Simulation summary

ScB3N4 [Amm2], Imm2 order | DFT-PBEsol (remark: doubtful: a label or description may not fit the structure that was computed) | extinction coefficient at 193 nm: 1.113